First-principles data

[PET-MAD-S 1.6 (machine-learned potential)] Cu12AlZnBi2 (space group P-6m2), -2.4% uniaxial strain along [11-20]: volume = 13.9 Å³ per atom